Au substituting for Pt (site 3 of 5) in Cu5Pt7 in C2 (site fraction 1/21) was studied in r²SCAN+rVV10 (remark: doubtful: it includes the strain energy of another functional's geometry), where its substitution energy equals 0.28 eV.
Within GGA-PBEsol, P substituting for C (next to 1 Si) in SnSi4C3Ge2 in P3m1 (1 in 9) is found to have a substitution energy of 0.55 eV.
Within GGA-PBEsol, Cu substituting for Zn (site 1 of 3) in CdTe2Zn in P1 (site fraction 1/6) is found to have a substitution energy of 1.12 eV.
Within r²SCAN, In substituting for Au in AuBiLa in P63/mmc (site fraction 1/12) is found to have a substitution energy of 1.47 eV.
Within HSE06+D3(BJ), Al substituting for In in Bi2Te3-type diindium tritelluride (site fraction 1/14) is found to have a substitution energy of -0.18 eV.
Within TM, O substituting for N in ScHfN2 in P63/mmc (1 in 16) (remark: doubtful: it includes the strain energy of another functional's geometry) is found to have a substitution energy of -1.80 eV.
Cl substituting for O (next to 1 Ca, 1 Te and 1 Zr) in CaZr2TeO8 in Cmmm (1 in 16) was studied in r²SCAN+D3(BJ), where its substitution energy equals 2.86 eV.
C substituting for Si in zircon (ZrSiO4) (site fraction 1/6) was studied in GGA-PBEsol, where its substitution energy equals 5.62 eV.
As substituting for S (next to 2 Hg, 1 Mg and 1 Zn) in Mg2Hg2ZnS5 in Cm (1 in 15) was studied in HSE (remark: doubtful: it includes the strain energy of another functional's geometry), where its substitution energy equals 2.48 eV.
Al substituting for Ge in GeIrV6 in Pm-3 (site fraction 1/4) was studied in BEEF-vdW, where its substitution energy equals 0.34 eV.
Within PET-OMat-S (machine-learned potential), B substituting for Al (site 2 of 3) in Al3InP4 in Pm (site fraction 1/12) is found to have a substitution energy of 1.58 eV.
Sn substituting for Ti (site 1 of 6) in CNTi2 in P3m1 (site fraction 1/24) was studied in r²SCAN+SOC (remark: doubtful: it includes the strain energy of another functional's geometry), where its substitution energy equals 6.66 eV.
Pb substituting for Sb in Pt5SbSn in P4/mmm (site fraction 1/4) was studied in r²SCAN, where its substitution energy equals 0.73 eV.
Sn substituting for Pb in SrCaPb in Pnma (1 in 8) was studied in HSE (remark: doubtful: it includes the strain energy of another functional's geometry), where its substitution energy equals -0.16 eV.
N substituting for C in AlC2HfTa2 in P63/mmc (site fraction 1/16) was studied in HSE, where its substitution energy equals -1.09 eV.
Within HSE, Hg substituting for Zn in stannite Cu2SiTe4Zn (site fraction 1/4) (remark: doubtful: it includes the strain energy of another functional's geometry) is found to have a substitution energy of 0.65 eV.
Si substituting for P (site 2 of 2) in Al3PSb2 in P3m1 (1 in 8) was studied in r²SCAN, where its substitution energy equals 1.86 eV.
As substituting for N (next to 1 Ga, 2 Ge and 1 Zn) in Ga2Ge3N8Zn3 in P-4 (site fraction 1/16) was studied in SevenNet-0 (machine-learned potential), where its substitution energy equals 3.41 eV.
Ta substituting for Nb (3-fold site) in CCuNb2S2 in P3m1 (site fraction 1/8) was studied in HSE, where its substitution energy equals 0.07 eV.
Re substituting for Nb (7-fold site) in Nb5Se4 in I4/m (site fraction 1/15) was studied in MACE-MPA-0 (machine-learned potential), where its substitution energy equals 1.79 eV.
Ta substituting for Sc in GaNiPdSc in F-43m (site fraction 1/8) was studied in r²SCAN+SOC, where its substitution energy equals 1.24 eV.
Ni substituting for Cu in As4CuHf2 in P-4m2 (site fraction 1/4) was studied in HSE, where its substitution energy equals -0.41 eV.
Ti substituting for Sn in IrSn in P-3m1 (site fraction 1/18) was studied in r²SCAN+rVV10, where its substitution energy equals -0.23 eV.
In substituting for Si (6-fold site) in GeN8Si3Sn2 in C2/m (site fraction 1/6) was studied in PBEsol+D3 (remark: doubtful: it includes the strain energy of another functional's geometry), where its substitution energy equals 3.75 eV.